Calculations on ZrTiTe4 in C2/m (uniaxially strained by +2.4% along [100], zero transverse strain) with rVV10 (remark: without LO-TO splitting) yield a highest optical phonon frequency at Γ of 223 cm-1. Calculations on Y6AlSn in P4/mmm with PET-OMAD-S (machine-learned potential) yield a B0 of 50 GPa.